Relaxed structures from a DFT study of Tl on Si's site at the 30° Shockley partial in Si (Fd-3m)

They can include metastable forms and reference structures, such as a clean host or a free molecule. Learned potentials proposed many of the starting structures, and made any amorphous part.

The defect in the dipole's cell (Si575Tl, charge -1), relaxed in r2SCAN:
576
Lattice="20.5541 -18.8822 0.9265 19.5229 18.8822 -0.7957 0 0 15.3992" pbc="T T T"
Si 11.993 9.023 -0.318
Si 27.567 9.824 -0.265
Si 16.499 5.888 -0.152
Si 25.381 6.674 -0.178
Si 25.361 9.022 -0.185
Si 14.232 9.81 -0.2
Si 14.259 12.178 -0.176
Si 21.018 2.74 -0.05
Si 16.55 3.531 -0.087
Si 23.226 3.53 -0.076
Si 23.171 5.883 -0.127
Si 18.724 6.668 -0.124
Si 18.705 9.025 -0.137
Si 20.929 9.807 -0.134
Si 20.939 12.164 -0.103
Si 23.159 12.95 -0.13
Si 16.502 12.955 -0.111
Si 23.197 15.306 -0.064
Si 16.567 15.316 -0.036
Si 18.808 16.105 -0.012
Si 12.379 -0.413 0.139
Si 14.551 0.386 0.065
Si 21.118 0.386 0.056
Si 25.764 -2.745 0.246
Si 12.422 -2.78 0.264
Si 28.084 -6.701 0.402
Si 10.288 -6.036 0.435
Si 10.284 -3.728 0.436
Tl 30.353 -3.409 0.369
Si 30.328 -5.986 0.509
Si 8.048 -6.727 0.555
Si 5.88 -2.773 0.672
Si 5.953 -0.393 0.849
Si 32.773 -2.664 0.875
Si 3.789 0.408 0.942
Si 39.553 -0.409 1.071
Si 37.363 0.396 1.124
Si 4.064 2.763 1.163
Si 6.332 3.528 1.243
Si 32.876 -0.348 1.313
Si 6.376 5.891 1.318
Si 33.116 3.605 1.437
Si 33.133 5.944 1.48
Si 8.626 6.644 1.519
Si 28.7 6.716 1.607
Si 28.688 9.054 1.63
Si 10.888 9.812 1.599
Si 9.186 -0.626 1.716
Si 10.95 2.692 1.679
Si 30.908 2.86 1.654
Si 13.137 5.875 1.68
Si 26.502 5.9 1.734
Si 15.356 9.03 1.739
Si 24.252 9.801 1.749
Si 24.349 2.745 1.848
Si 13.174 3.513 1.76
Si 26.546 3.549 1.783
Si 19.841 5.881 1.809
Si 15.367 6.667 1.759
Si 22.059 6.665 1.799
Si 22.037 9.017 1.787
Si 17.589 9.81 1.785
Si 24.254 12.149 1.776
Si 17.608 12.17 1.817
Si 19.838 12.954 1.832
Si 24.477 0.391 1.933
Si 17.679 2.743 1.86
Si 19.896 3.526 1.864
Si 19.894 15.311 1.906
Si 22.118 16.107 1.886
Si 15.596 -0.402 2.039
Si 22.272 -0.4 1.972
Si 28.816 -0.362 1.967
Si 11.246 0.366 2.035
Si 17.801 0.39 2
Si 17.964 -16.116 2.098
Si 20.189 -15.32 2.08
Si 20.175 -3.535 2.108
Si 15.724 -2.756 2.125
Si 22.391 -2.753 2.113
Si 20.24 -12.962 2.151
Si 15.822 -12.158 2.205
Si 22.469 -12.178 2.167
Si 15.822 -9.81 2.229
Si 22.488 -9.818 2.196
Si 18.038 -9.027 2.191
Si 24.72 -9.038 2.241
Si 18.017 -6.674 2.177
Si 24.716 -6.673 2.22
Si 13.57 -5.908 2.241
Si 20.233 -5.89 2.167
Si 13.526 -3.555 2.19
Si 26.883 -3.515 2.24
Si 11.387 -9.066 2.348
Si 26.948 -5.884 2.293
Si 9.17 -2.885 2.327
Si 30.901 0.597 2.263
Si 29.201 -9.858 2.401
Si 11.375 -6.729 2.37
Si 29.054 -2.653 2.417
Si 31.456 -6.702 2.471
Si 6.943 -5.957 2.5
Si 6.962 -3.618 2.546
Si 33.7 -5.908 2.666
Si 7.257 0.365 2.697
Si 33.806 -3.541 2.77
Si 36.053 -2.778 2.85
Si 2.719 -0.406 2.862
Si 0.528 0.399 2.916
Si 36.304 -0.416 3.052
Si 34.151 0.414 3.153
Si 7.477 2.705 3.151
Si 34.209 2.784 3.32
Si 32.028 6.716 3.424
Si 9.748 3.43 3.536
Si 29.79 3.716 3.541
Si 9.754 5.821 3.478
Si 29.788 6.024 3.543
Si 12 9.007 3.544
Si 11.993 6.633 3.586
Si 27.581 9.81 3.583
Si 14.318 2.733 3.726
Si 27.64 2.795 3.722
Si 16.494 5.883 3.699
Si 23.181 5.883 3.72
Si 18.72 6.666 3.726
Si 25.391 6.677 3.668
Si 18.705 9.023 3.712
Si 25.367 9.026 3.663
Si 14.233 9.811 3.656
Si 20.929 9.808 3.715
Si 14.253 12.182 3.678
Si 20.946 12.166 3.745
Si 16.499 12.952 3.748
Si 23.168 12.953 3.717
Si 27.686 0.439 3.84
Si 21.025 2.742 3.797
Si 16.543 3.525 3.764
Si 23.233 3.529 3.771
Si 16.58 15.311 3.84
Si 23.219 15.31 3.782
Si 18.954 -0.396 3.915
Si 25.523 -0.396 3.908
Si 14.438 0.383 3.946
Si 21.158 0.389 3.893
Si 18.81 16.105 3.855
Si 21.276 -16.115 3.998
Si 16.891 -15.306 4.05
Si 23.518 -15.32 4.022
Si 16.846 -3.542 4.049
Si 19.052 -2.75 4.023
Si 12.225 -0.431 4.045
Si 16.922 -12.953 4.113
Si 23.576 -12.961 4.095
Si 19.139 -12.169 4.086
Si 19.147 -9.813 4.114
Si 21.369 -9.032 4.117
Si 21.351 -6.676 4.101
Si 16.903 -5.894 4.103
Si 23.575 -5.895 4.128
Si 23.499 -3.538 4.073
Si 12.414 -2.776 4.12
Si 25.711 -2.749 4.108
Si 25.819 -12.185 4.16
Si 12.509 -9.835 4.244
Si 25.846 -9.817 4.18
Si 14.713 -9.03 4.164
Si 14.693 -6.682 4.154
Si 28.095 -6.656 4.246
Si 28.086 -9.037 4.296
Si 10.245 -5.916 4.292
Si 30.334 -5.834 4.339
Si 10.225 -3.556 4.298
Si 30.333 -3.438 4.3
Si 8.046 -6.726 4.406
Si 5.921 -2.792 4.514
Si 6.134 -0.43 4.637
Si 32.633 -2.729 4.657
Si 3.927 0.393 4.746
Si 30.937 0.608 4.714
Si 32.993 -0.398 5.031
Si 39.502 -0.407 4.966
Si 37.311 0.397 5.032
Si 4.085 2.757 5.003
Si 6.347 3.522 5.076
Si 6.386 5.89 5.159
Si 33.131 3.618 5.261
Si 33.138 5.953 5.328
Si 30.931 2.862 5.371
Si 8.633 6.648 5.362
Si 10.878 9.843 5.428
Si 10.923 2.678 5.545
Si 13.13 5.858 5.538
Si 28.695 6.723 5.505
Si 28.687 9.059 5.504
Si 13.161 3.493 5.618
Si 26.533 3.566 5.643
Si 26.493 5.914 5.598
Si 15.362 6.659 5.61
Si 22.06 6.665 5.643
Si 15.357 9.022 5.589
Si 22.037 9.017 5.635
Si 17.591 9.803 5.636
Si 24.251 9.801 5.597
Si 24.25 12.148 5.629
Si 28.981 -0.357 5.678
Si 17.683 2.744 5.706
Si 24.34 2.749 5.707
Si 19.898 3.528 5.71
Si 19.843 5.882 5.655
Si 17.613 12.163 5.666
Si 19.844 12.951 5.68
Si 22.134 16.108 5.73
Si 15.63 -0.405 5.842
Si 17.824 0.392 5.819
Si 24.439 0.394 5.826
Si 19.91 15.309 5.755
Si 20.185 -15.317 5.939
Si 22.242 -0.399 5.852
Si 17.958 -16.115 5.96
Si 20.238 -12.959 6.005
Si 22.467 -12.171 6.02
Si 22.489 -9.812 6.046
Si 18.038 -9.026 6.043
Si 18.013 -6.674 6.032
Si 20.228 -5.891 6.02
Si 13.531 -3.559 6.038
Si 20.16 -3.536 5.966
Si 15.726 -2.758 5.965
Si 22.371 -2.753 5.973
Si 11.09 0.346 5.986
Si 15.826 -12.154 6.051
Si 15.823 -9.807 6.08
Si 24.722 -9.03 6.093
Si 24.716 -6.666 6.068
Si 13.575 -5.91 6.083
Si 26.951 -5.875 6.142
Si 26.914 -3.506 6.054
Si 29.157 -2.691 6.142
Si 29.203 -9.85 6.249
Si 11.387 -9.068 6.173
Si 11.379 -6.732 6.171
Si 31.443 -6.652 6.312
Si 9.146 -2.874 6.304
Si 6.937 -5.959 6.354
Si 6.947 -3.622 6.424
Si 33.69 -5.894 6.522
Si 33.729 -3.523 6.607
Si 35.998 -2.766 6.682
Si 2.784 -0.404 6.66
Si 0.592 0.4 6.729
Si 7.093 0.395 6.651
Si 36.156 -0.4 6.939
Si 9.143 -0.622 6.961
Si 33.946 0.419 7.049
Si 7.449 2.725 7.021
Si 34.158 2.782 7.169
Si 9.747 5.83 7.33
Si 32.028 6.718 7.274
Si 9.734 3.442 7.391
Si 29.849 3.546 7.375
Si 29.828 5.907 7.385
Si 11.986 6.649 7.428
Si 11.992 9.031 7.381
Si 27.566 9.827 7.434
Si 16.501 5.886 7.549
Si 25.374 6.687 7.521
Si 25.358 9.031 7.515
Si 14.232 9.813 7.5
Si 14.255 12.182 7.524
Si 27.85 0.423 7.619
Si 14.334 2.726 7.572
Si 21.013 2.743 7.649
Si 27.656 2.77 7.55
Si 16.551 3.53 7.613
Si 23.22 3.534 7.622
Si 23.168 5.887 7.572
Si 18.726 6.666 7.576
Si 18.708 9.022 7.563
Si 20.932 9.806 7.566
Si 20.943 12.162 7.597
Si 23.162 12.949 7.569
Si 16.5 12.954 7.589
Si 23.207 15.305 7.636
Si 25.635 -0.393 7.722
Si 16.559 15.314 7.665
Si 18.805 16.106 7.688
Si 21.292 -16.114 7.842
Si 12.38 -0.414 7.838
Si 18.907 -0.398 7.777
Si 14.553 0.382 7.764
Si 21.11 0.389 7.753
Si 16.861 -15.318 7.903
Si 23.532 -15.321 7.863
Si 23.583 -12.962 7.939
Si 19.131 -12.174 7.937
Si 21.354 -6.674 7.95
Si 16.829 -3.54 7.902
Si 23.525 -3.533 7.906
Si 19.031 -2.751 7.875
Si 25.754 -2.745 7.942
Si 16.909 -12.96 7.964
Si 25.826 -12.19 8.004
Si 19.146 -9.817 7.964
Si 25.847 -9.82 8.028
Si 14.706 -9.034 8.015
Si 21.37 -9.031 7.968
Si 14.681 -6.685 8.008
Si 16.89 -5.894 7.955
Si 23.58 -5.891 7.976
Si 12.422 -2.781 7.964
Si 12.492 -9.819 8.095
Si 28.087 -9.037 8.146
Si 28.089 -6.654 8.099
Si 10.289 -6.035 8.134
Si 10.285 -3.728 8.135
Si 30.325 -3.439 8.132
Si 30.326 -5.832 8.203
Si 8.049 -6.725 8.255
Si 5.887 -2.773 8.371
Si 32.598 -2.718 8.538
Si 5.956 -0.392 8.549
Si 3.793 0.411 8.643
Si 39.553 -0.407 8.771
Si 37.36 0.396 8.826
Si 4.067 2.766 8.863
Si 6.334 3.532 8.942
Si 32.821 -0.376 8.989
Si 6.378 5.897 9.018
Si 33.114 3.607 9.135
Si 33.132 5.946 9.18
Si 8.628 6.649 9.216
Si 30.903 2.876 9.347
Si 28.698 6.72 9.306
Si 28.687 9.057 9.33
Si 10.878 9.841 9.28
Si 9.187 -0.626 9.416
Si 10.951 2.691 9.378
Si 13.141 5.867 9.373
Si 26.498 5.91 9.429
Si 15.357 9.031 9.438
Si 24.344 2.749 9.544
Si 13.177 3.507 9.456
Si 26.537 3.562 9.471
Si 19.841 5.881 9.51
Si 15.367 6.668 9.457
Si 22.058 6.665 9.5
Si 22.037 9.018 9.489
Si 17.59 9.809 9.483
Si 24.252 9.804 9.452
Si 17.608 12.168 9.515
Si 24.255 12.151 9.477
Si 19.839 12.953 9.53
Si 28.824 -0.373 9.63
Si 24.468 0.394 9.625
Si 17.679 2.743 9.561
Si 19.895 3.527 9.566
Si 19.903 15.31 9.597
Si 22.124 16.108 9.58
Si 15.596 -0.404 9.74
Si 22.264 -0.398 9.666
Si 11.247 0.365 9.735
Si 17.799 0.39 9.701
Si 17.964 -16.117 9.799
Si 20.189 -15.319 9.78
Si 20.163 -3.536 9.803
Si 15.721 -2.757 9.828
Si 22.374 -2.752 9.802
Si 20.24 -12.962 9.851
Si 15.82 -12.159 9.905
Si 22.47 -12.177 9.867
Si 15.821 -9.81 9.929
Si 22.487 -9.818 9.895
Si 18.036 -9.028 9.891
Si 24.72 -9.037 9.942
Si 18.014 -6.675 9.877
Si 24.709 -6.675 9.918
Si 13.57 -5.907 9.942
Si 20.23 -5.891 9.866
Si 13.524 -3.555 9.892
Si 26.897 -3.522 9.909
Si 11.386 -9.064 10.048
Si 26.941 -5.886 9.997
Si 9.173 -2.885 10.028
Si 29.128 -2.706 9.973
Si 30.886 0.617 9.959
Si 29.202 -9.849 10.101
Si 11.374 -6.727 10.071
Si 31.446 -6.654 10.171
Si 6.944 -5.956 10.2
Si 6.965 -3.618 10.247
Si 33.697 -5.901 10.37
Si 7.259 0.365 10.398
Si 33.738 -3.535 10.456
Si 36.013 -2.775 10.525
Si 2.72 -0.406 10.559
Si 0.53 0.399 10.614
Si 36.286 -0.419 10.746
Si 34.117 0.378 10.844
Si 7.478 2.705 10.85
Si 34.195 2.761 11.012
Si 32.026 6.718 11.123
Si 9.748 3.431 11.234
Si 29.788 3.719 11.239
Si 9.754 5.821 11.174
Si 29.785 6.027 11.241
Si 12.001 9.004 11.219
Si 11.995 6.631 11.268
Si 27.581 9.809 11.285
Si 14.318 2.733 11.426
Si 27.637 2.796 11.392
Si 16.493 5.883 11.399
Si 23.181 5.883 11.421
Si 18.72 6.666 11.427
Si 25.391 6.676 11.37
Si 18.705 9.024 11.412
Si 25.367 9.026 11.365
Si 14.231 9.815 11.351
Si 20.929 9.808 11.416
Si 14.249 12.188 11.385
Si 20.946 12.166 11.444
Si 16.497 12.954 11.442
Si 23.168 12.953 11.417
Si 27.669 0.442 11.499
Si 21.026 2.742 11.498
Si 16.543 3.525 11.465
Si 23.234 3.529 11.471
Si 16.578 15.314 11.508
Si 23.219 15.31 11.48
Si 18.809 16.106 11.532
Si 18.955 -0.396 11.616
Si 25.51 -0.395 11.596
Si 14.438 0.383 11.647
Si 21.159 0.389 11.593
Si 21.277 -16.115 11.697
Si 16.88 -15.316 11.747
Si 23.518 -15.321 11.721
Si 23.495 -3.541 11.744
Si 19.053 -2.751 11.724
Si 12.226 -0.431 11.746
Si 16.916 -12.96 11.811
Si 23.576 -12.962 11.795
Si 19.135 -12.174 11.784
Si 19.144 -9.817 11.812
Si 21.367 -9.034 11.816
Si 21.349 -6.678 11.8
Si 16.902 -5.894 11.804
Si 23.574 -5.898 11.828
Si 16.847 -3.541 11.751
Si 12.414 -2.776 11.823
Si 25.703 -2.748 11.778
Si 25.818 -12.186 11.86
Si 12.508 -9.834 11.943
Si 25.845 -9.819 11.881
Si 14.713 -9.03 11.864
Si 14.693 -6.681 11.855
Si 30.323 -3.44 11.949
Si 28.085 -9.039 11.999
Si 28.092 -6.658 11.95
Si 10.245 -5.916 11.993
Si 10.225 -3.555 12
Si 8.046 -6.727 12.107
Si 30.329 -5.835 12.061
Si 5.922 -2.792 12.214
Si 6.134 -0.43 12.336
Si 32.616 -2.737 12.383
Si 3.926 0.391 12.445
Si 30.922 0.613 12.412
Si 32.971 -0.404 12.742
Si 39.496 -0.408 12.657
Si 37.303 0.395 12.726
Si 4.083 2.754 12.702
Si 6.346 3.518 12.775
Si 6.385 5.885 12.858
Si 33.129 3.615 12.955
Si 33.138 5.951 13.024
Si 30.928 2.864 13.07
Si 8.631 6.643 13.06
Si 10.891 9.813 13.108
Si 10.922 2.679 13.243
Si 13.128 5.864 13.232
Si 28.696 6.72 13.207
Si 28.687 9.056 13.205
Si 28.934 -0.318 13.335
Si 13.159 3.497 13.314
Si 26.541 3.548 13.337
Si 26.498 5.9 13.293
Si 15.36 6.66 13.308
Si 22.06 6.664 13.345
Si 15.354 9.024 13.286
Si 22.036 9.017 13.336
Si 17.588 9.806 13.333
Si 24.251 9.799 13.299
Si 24.249 12.147 13.33
Si 17.684 2.744 13.406
Si 24.344 2.745 13.405
Si 19.899 3.527 13.412
Si 19.844 5.882 13.356
Si 17.611 12.166 13.363
Si 19.842 12.952 13.377
Si 19.9 15.31 13.445
Si 22.127 16.107 13.425
Si 15.632 -0.403 13.544
Si 22.246 -0.402 13.55
Si 17.827 0.392 13.521
Si 24.443 0.391 13.526
Si 20.182 -15.319 13.636
Si 17.954 -16.117 13.656
Si 20.235 -12.962 13.703
Si 22.464 -12.174 13.719
Si 22.487 -9.814 13.745
Si 18.039 -9.026 13.743
Si 18.015 -6.674 13.731
Si 20.231 -5.891 13.72
Si 13.533 -3.558 13.739
Si 20.173 -3.536 13.662
Si 26.871 -3.504 13.718
Si 15.729 -2.757 13.667
Si 22.389 -2.755 13.666
Si 29.049 -2.625 13.685
Si 11.089 0.347 13.686
Si 15.825 -12.155 13.75
Si 15.823 -9.807 13.779
Si 24.719 -9.034 13.793
Si 24.72 -6.669 13.768
Si 13.576 -5.91 13.784
Si 26.955 -5.877 13.847
Si 29.204 -9.857 13.95
Si 11.387 -9.069 13.874
Si 11.379 -6.733 13.872
Si 31.452 -6.702 14.013
Si 9.144 -2.875 14.006
Si 6.936 -5.96 14.055
Si 6.945 -3.623 14.125
Si 33.686 -5.89 14.231
Si 33.775 -3.515 14.315
Si 36.031 -2.769 14.359
Si 2.78 -0.405 14.357
Si 0.586 0.395 14.423
Si 7.092 0.394 14.351
Si 36.157 -0.404 14.635
Si 9.142 -0.622 14.66
Si 33.951 0.428 14.748
Si 7.448 2.723 14.721
Si 34.161 2.788 14.864
Si 9.746 5.829 15.03
Si 32.029 6.715 14.973
Si 9.732 3.441 15.091
Si 29.851 3.539 15.082
Si 29.831 5.9 15.086
Si 11.986 6.645 15.128
Si 27.851 0.413 15.33
Si 14.332 2.733 15.272
Si 27.659 2.759 15.255
Si 25.636 -0.395 15.425
Si 21.286 -16.119 15.54
Si 18.913 -0.399 15.477
Si 16.863 -15.315 15.6
Si 23.525 -15.33 15.561
Si 23.575 -12.973 15.638
Si 19.132 -12.173 15.637
Si 21.358 -6.673 15.65
Si 16.839 -3.539 15.601
Si 23.537 -3.532 15.609
Si 19.045 -2.752 15.575
Si 16.91 -12.959 15.663
Si 25.814 -12.208 15.703
Si 19.147 -9.816 15.663
Si 25.833 -9.846 15.727
Si 14.707 -9.035 15.714
Si 21.371 -9.031 15.667
Si 14.683 -6.685 15.707
Si 16.893 -5.893 15.655
Si 23.585 -5.891 15.677
Si 12.493 -9.822 15.794
Si 28.062 -9.068 15.846
